Calculations on an O atom (bonded to 3 Ga at 1.81 to 2.00 Å) in a-Ga-Zn-O (cation ratio Ga:Zn = 5:1) (pristine, quenched model 8) with r²SCAN with semicore states (remark: such values missed their lab check; a learned potential made the glass) yield a ¹⁷O quadrupolar coupling constant C_Q of 5.07 MHz.
With DFT-r2SCAN, we obtain for an O atom (of a hydroxyl; neighbours Ga at 1.97 Å (which has 4 O), Ga at 1.98 Å (5 O), In at 2.42 Å (6 O); H at 0.998 Å; 1.0 Å from the defect) at interstitial H (charge -1; as a hydroxyl; nearest metals Ga at 2.3 Å, Ga at 2.5 Å, Ga at 2.5 Å, Ga at 2.6 Å and In at 3.0 Å) in a-In-Ga-O (cation ratio In:Ga = 1:2) (remark: such values missed their lab check; a learned potential made the glass; metals trap two of the electrons, and in HSE06 such forms are almost never as stable as charge +1; includes a lasting rearrangement of the glass) a ¹⁷O quadrupolar coupling constant C_Q of -4.02 MHz and an asymmetry parameter η of the electric field gradient tensor of 0.89.
Calculations on an O atom (bonded to 3 In; 2.97 Å from the defect) at an O vacancy (charge 0; the missing O was bonded to 2 In and 1 Ga; nearest metals Ga at 1.7 Å, In at 1.9 Å, In at 2.4 Å, In at 3.0 Å and Ga at 3.1 Å) in a-In-Ga-O (cation ratio In:Ga = 2:1) with LAK on r²SCAN geometries (remark: such values missed their lab check; a learned potential made the glass) yield a ¹⁷O quadrupolar coupling constant C_Q of 5.70 MHz.
Calculations on an O atom (bonded to 3 Ga at 1.87 to 2.15 Å) in amorphous In-Ga oxide (In:Ga = 1:5) (defect-free, quenched sample 7) with LAK on r²SCAN geometries (remark: such values missed their lab check; a learned potential made the glass) yield a ¹⁷O quadrupolar coupling constant C_Q of 2.90 MHz.
With r²SCAN with semicore states, we obtain for an O atom (bonded to 2 In and 1 Ga at 1.88 to 2.04 Å) in amorphous In-Ga-Zn-O (In:Ga:Zn = 2:3:1) (pristine, quenched model 5) (remark: such values missed their lab check; a learned potential made the glass) a ¹⁷O quadrupolar coupling constant C_Q of 5.29 MHz.